harmonic transition-state theory on RPBE//rev-vdW-DF2 gives the reaction Ru(acac)2(CO)2* → Ru(acac)2(CO)* + CO* on Ru(10-15) (acac: acetylacetonate) (remark: no saddle, as the path falls straight to the products) a log10 of the forward rate coefficient in s⁻¹ at 200 °C of 13.0, a log10 of the forward rate coefficient in s⁻¹ at 300 °C of 13.1, a log10 of the forward rate coefficient in s⁻¹ at 400 °C of 13.0, a lg(k_rev/s⁻¹) at 300 °C, site-normalised, unit coverages of -3.8 and a log10 of the reactive uptake coefficient per gas-surface collision at T = 300 °C of -5.2. harmonic transition-state theory on optB88-vdW//rev-vdW-DF2 predicts that Al(CH₃)₂Cl* → Al(CH₃)₂* + Cl*, Al/Ni-terminated NiAl(110), 2.4 acac nm⁻² precoverage (1.64 nm² cell, acac: acetylacetonate) (remark: the same calculation in rev-vdW-DF2 missed its lab check on clean surfaces' barriers; the saddle has no imaginary mode on a rigid slab; may be too fast, as any rise to the separated fragments isn't counted) has a log10 of the forward rate coefficient in s⁻¹ at 200 °C of 12.5, a log10 of the forward rate coefficient in s⁻¹ at 300 °C of 12.6, a log10 of the forward rate coefficient in s⁻¹ at 400 °C of 12.6 and a log10(sr) at 300 °C, with sr the reactive sticking coefficient without blocking by the layer of 0.0. harmonic transition-state theory on optB88-vdW//rev-vdW-DF2 gives HCHO* dissociation into HCO* + H* on the Mo(110) surface at an acac coverage of 2.3 nm⁻² (1.75 nm² cell, acac: acetylacetonate) (remark: the same calculation in rev-vdW-DF2 missed its lab check on clean surfaces' barriers; the layer has a lower arrangement that the search missed) a log10 of the forward rate coefficient in s⁻¹ at 200 °C of 12.0, a log10 of the forward rate coefficient in s⁻¹ at 300 °C of 12.2 and a log10 of the forward rate coefficient in s⁻¹ at 400 °C of 12.4. harmonic transition-state theory on RPBE//rev-vdW-DF2 predicts that CHC* → C2* + H*, Al/Cu-terminated θ-CuAl₂(101) (remark: the surface itself rearranges) has a log10 of the forward rate coefficient in s⁻¹ at 200 °C of -1.8, a log10 of the forward rate coefficient in s⁻¹ at 300 °C of 0.9, a log10 of the forward rate coefficient in s⁻¹ at 400 °C of 2.7 and a lg(k_rev/s⁻¹) at 300 °C, site-normalised, unit coverages of 4.9. harmonic transition-state theory on rev-vdW-DF2 predicts that HCHO* → CH₂* + O* on Ir(100) (remark: this method missed its lab check on barriers) has a log10 of the forward rate coefficient in s⁻¹ at 200 °C of 4.6, a log10 of the forward rate coefficient in s⁻¹ at 300 °C of 6.2, a log10 of the forward rate coefficient in s⁻¹ at 400 °C of 7.3, a lg(k_rev/s⁻¹) at 300 °C, site-normalised, unit coverages of 4.1 and a log10 of the reactive uptake coefficient per gas-surface collision at T = 300 °C of 0.0. harmonic transition-state theory on r2SCAN+rVV10//rev-vdW-DF2 predicts that the reaction Mo(N(CH3)2)4* → Mo(N(CH3)2)3* + N(CH3)2* on Si-terminated tetragonal MoSi2(112) precovered with 4.8 I per nm² (1.65 nm² cell) (remark: the same calculation in rev-vdW-DF2 missed its lab check on clean surfaces' barriers; includes a transfer of charge that depends on the cell, and is probably overstated; the surface itself rearranges; the layer rearranges into a higher form than its reference, and a lower one may exist; only an estimate, as no saddle converged; may be too fast, as any rise to the separated fragments isn't counted) has a log10 of the forward rate coefficient in s⁻¹ at 200 °C of -4.9, a log10 of the forward rate coefficient in s⁻¹ at 300 °C of -2.2 and a log10 of the forward rate coefficient in s⁻¹ at 400 °C of -0.4. harmonic transition-state theory on RPBE//rev-vdW-DF2 predicts that the reaction Hf(MeCp)2(CH3)* → Hf(MeCp)(CH3)* + (MeCp)* on Si-terminated HfSi(210) (axes b < c < a) has a log10 of the forward rate coefficient in s⁻¹ at 200 °C of 9.8, a log10 of the forward rate coefficient in s⁻¹ at 300 °C of 10.3, a log10 of the forward rate coefficient in s⁻¹ at 400 °C of 10.7 and a lg(k_rev/s⁻¹) at 300 °C, site-normalised, unit coverages of 2.9. harmonic transition-state theory on optB88-vdW//rev-vdW-DF2 gives O loss from WO₂Cl₂* to form WOCl₂* and O* on the Si-terminated (112) facet of tetragonal-phase WSi₂ already carrying 14.5 Si adatoms per nm² (1.24 nm² surface supercell) (remark: the same calculation in rev-vdW-DF2 missed its lab check on clean surfaces' barriers; the surface itself rearranges; the saddle has no imaginary mode on a rigid slab; the search may have missed a lower arrangement of the layer; the saddle is mainly another motion than the bond's breaking; may be too fast, as any rise to the separated fragments isn't counted) a log10 of the forward rate coefficient in s⁻¹ at 200 °C of 1.4, a log10 of the forward rate coefficient in s⁻¹ at 300 °C of 3.3 and a log10 of the forward rate coefficient in s⁻¹ at 400 °C of 4.6. harmonic transition-state theory on r2SCAN+rVV10//rev-vdW-DF2 gives SiF₂N(CH₃)₂* → SiFN(CH₃)₂* + F* on the Ni/Si-terminated NiSi(010) surface (lattice parameters b < a < c) (remark: the same calculation in rev-vdW-DF2 missed its lab check on barriers) a log10 of the forward rate coefficient in s⁻¹ at 200 °C of 7.4, a log10 of the forward rate coefficient in s⁻¹ at 300 °C of 8.4, a log10 of the forward rate coefficient in s⁻¹ at 400 °C of 9.0 and a lg(k_rev/s⁻¹) at 300 °C, site-normalised, unit coverages of 3.3. harmonic transition-state theory on RPBE//rev-vdW-DF2 gives the surface reaction Ta((CH₃)₃CNH₂)(NH)(ads) → Ta(NH)(ads) + (CH₃)₃CNH₂(ads) on N-terminated ε-TaN(101̄1) a log10 of the forward rate coefficient in s⁻¹ at 200 °C of 3.6, a log10 of the forward rate coefficient in s⁻¹ at 300 °C of 5.4, a log10 of the forward rate coefficient in s⁻¹ at 400 °C of 6.6 and a lg(k_rev/s⁻¹) at 300 °C, site-normalised, unit coverages of 4.2. harmonic transition-state theory on r2SCAN+rVV10//rev-vdW-DF2 predicts that the elementary step CH₃CHC* + * → CH₂CHC* + H* on Ni₂Al₃(101̄1) with Al termination (remark: the same calculation in rev-vdW-DF2 missed its lab check on barriers) has a log10 of the forward rate coefficient in s⁻¹ at 200 °C of 2.3, a log10 of the forward rate coefficient in s⁻¹ at 300 °C of 4.2, a log10 of the forward rate coefficient in s⁻¹ at 400 °C of 5.5 and a lg(k_rev/s⁻¹) at 300 °C, site-normalised, unit coverages of 3.2. harmonic transition-state theory on RPBE//rev-vdW-DF2 gives the reaction Si2H6* → SiH3SiH2* + H* on Co/Si-terminated CoSi(100) precovered with 8.5 Cl per nm² (1.17 nm² cell) (remark: the surface itself rearranges; it may split as it lands; the layer rearranges into a higher form than its reference, and a lower one may exist; the reactant is unbound in this method, so this means little) a log10 of the forward rate coefficient in s⁻¹ at 200 °C of -12.6, a log10 of the forward rate coefficient in s⁻¹ at 300 °C of -8.8 and a log10 of the forward rate coefficient in s⁻¹ at 400 °C of -6.1. harmonic transition-state theory on optB88-vdW//rev-vdW-DF2 gives CH₂C(O)CHCO* dissociation into CH₂C(CH)O* and CO* on Pt(111) (remark: the same calculation in rev-vdW-DF2 missed its lab check on barriers) a log10 of the forward rate coefficient in s⁻¹ at 200 °C of 5.4, a log10 of the forward rate coefficient in s⁻¹ at 300 °C of 7.0, a log10 of the forward rate coefficient in s⁻¹ at 400 °C of 8.1 and a lg(k_rev/s⁻¹) at 300 °C, site-normalised, unit coverages of 1.7. harmonic transition-state theory on optB88-vdW//rev-vdW-DF2 gives the reaction Ni(iPr-dad)2* → Ni(CH3CH(CH3)NCHCHNC(CH3)CH3)(iPr-dad)* + H* on Ni(111) (iPr-dad: 1,4-diisopropyl-1,4-diazabutadiene) (remark: the same calculation in rev-vdW-DF2 missed its lab check on barriers; the barrier may be far too high, as the path may not begin at the reactant's lowest pose) a log10 of the forward rate coefficient in s⁻¹ at 200 °C of 6.8, a log10 of the forward rate coefficient in s⁻¹ at 300 °C of 8.0, a log10 of the forward rate coefficient in s⁻¹ at 400 °C of 8.9 and a log10 of the reactive uptake coefficient per gas-surface collision at T = 300 °C of 0.0. harmonic transition-state theory on optB88-vdW//rev-vdW-DF2 predicts that the reaction Rh(EtCp)(cod)* → Rh(EtCp)* + cod* on Rh(211) precovered with 11.2 H per nm² (1.78 nm² cell, cod: 1,5-cyclooctadiene) (remark: the same calculation in rev-vdW-DF2 missed its lab check on clean surfaces' barriers; an adsorbate's ring lies on the surface, and has nearly left its metal; the barrier may be too high, as the path starts above the reactants' lowest state; a lower path, on which other bonds change too, may exist; DFT didn't follow the whole path; may be too fast, as any rise to the separated fragments isn't counted) has a log10 of the forward rate coefficient in s⁻¹ at 200 °C of -3.5, a log10 of the forward rate coefficient in s⁻¹ at 300 °C of -0.6 and a log10 of the forward rate coefficient in s⁻¹ at 400 °C of 1.4. harmonic transition-state theory on optB88-vdW//rev-vdW-DF2 predicts that CHNH* dissociating to CNH* + H* on Al/Cu-terminated η2-CuAl(001) (b < c < a) (remark: the same calculation in rev-vdW-DF2 missed its lab check on barriers) has a log10 of the forward rate coefficient in s⁻¹ at 200 °C of -3.0, a log10 of the forward rate coefficient in s⁻¹ at 300 °C of -0.1, a log10 of the forward rate coefficient in s⁻¹ at 400 °C of 1.9 and a lg(k_rev/s⁻¹) at 300 °C, site-normalised, unit coverages of 8.6.